[r²SCAN+rVV10] phosphosilicate glass with one P to eight Si (modelled as Si32P4O74), reaction Si-O + H2O → Si-OH + H-O of one molecule with one Si-O bond, at one 1.62 Å bond picked as typical, with the attacked Si bonded to 4 O, and the leaving O to 2 Si at an angle of 148° to the bond (remark: the glass is a bond-switching model): calculated Eg (Γ point, unreacted cell without the molecule) = 5.77 eV, calculated supercell band gap at Γ with the unreacted molecule nearby = 5.75 eV, calculated transition-state band gap at Γ = 5.71 eV, calculated Γ–Γ gap of the periodic cell in the product configuration = 5.68 eV